First-principles data

- PdPt6V (#123), neutral O interstitial, 32 atoms per supercell, pure elements as reference: OFR2 (remark: doubtful: it includes the strain energy of another functional's geometry) energy of formation 2.49 eV
- CoIrRu (#107): PBEsol+DMFT largest persistent d-electron local moment in the paramagnet 0.501 μ_B, largest instantaneous d-shell magnetic moment 1.591 μ_B